Calculations on Rb2S3 in Cmc21 (-0.5% equibiaxial strain in (100)) with DFT (LDA) (remark: doubtful: the differences between the cells may be largely numerical noise or rounding) yield a mh* (harmonic average over directions) of 3.011 m₀.
Calculations on Mg5S3Se2 in R3m with DFT (PBEsol) yield a mh* (harmonic average over directions) of 0.712 m₀.
Calculations on MgO3Si in R32 with DFT (PBEsol) (remark: doubtful) yield a mh* (harmonic average over directions) of 2.634 m₀.
Calculations on Ba3GeSe4 in P4/mmm with DFT (r2SCAN) yield a mh* (harmonic average over directions) of 0.350 m₀.
Calculations on Pb3ZrHf2O9 in Cm with DFT (PBE) (remark: doubtful) yield a mh* (harmonic average over directions) of 0.885 m₀.
With DFT (PBEsol), we obtain for a two-dimensional (2D) nanosheet of Mo2S3Se a mh* (harmonic average over directions) of 0.605 m₀.
With LAK, we obtain for tetragonal GeO2 a mh* (harmonic average over directions) of 1.333 m₀.
Calculations on Br6NaPb2Rb in P4/mmm with DFT (LDA) yield a mh* (harmonic average over directions) of 0.109 m₀.
Calculations on monoclinic BLiO2 with DFT (PBE) (remark: doubtful) yield a mh* (harmonic average over directions) of 2.177 m₀.
With DFT (PBE), we obtain for KLiTa2S6 in R3 a mh* (harmonic average over directions) of 1.083 m₀.
Calculations on AlB3N2P2 in Pmm2 with PBEsol+D3(BJ) yield a mh* (harmonic average over directions) of 0.338 m₀.
Calculations on TiSi2O6 in C222 (at 4 GPa) with DFT (PBEsol) yield a mh* (harmonic average over directions) of 2.027 m₀.
Calculations on cubic ClCsO4 (uniaxial strain ε = +1% along [110]) with DFT (LDA) (remark: doubtful) yield a mh* (harmonic average over directions) of 2.661 m₀.
Calculations on F6HfZn in Fm-3m with DFT (PBE) (remark: doubtful) yield a mh* (harmonic average over directions) of 1.186 m₀.
Calculations on rutile SnO2 in P42/mnm (+1.5% uniaxial strain along [001]) with DFT (PBE) yield a mh* (harmonic average over directions) of 1.464 m₀, a strain energy of 2.400 meV per atom and a uniaxial tensile stress (negative in compression) of 4.160 GPa.
Calculations on Hf2SnSiO8 in I-4m2 (+2% biaxial strain in the (100) plane) with DFT (PBE) (remark: doubtful) yield a mh* (harmonic average over directions) of 1.701 m₀.